Calculated properties

compound  symmetry  system  functional  result
WGeO4  Pnna  +2% biaxial strain in the (001) plane  GGA-PBEsol  effective mass of electrons 1.54 m_0
Co3PdNi4  C2/m  -  r²SCAN  average DOS within approximately ±0.2 eV of the Fermi level 0.882 states/eV per atom; spin polarization P close to the Fermi level -70.96 %; maximum local spin moment 1.957 μ_B
tetragonal VNi₃Se₄  P4̄2m  +2% biaxial strain parallel to (001)  GGA-PBEsol  volume per atom 18.7 A^3/atom
tetragonal FeZr₂Ga₂  P4/mbm  -  PBEsol+DMFT  calculated VBM–CBM gap 0.00 eV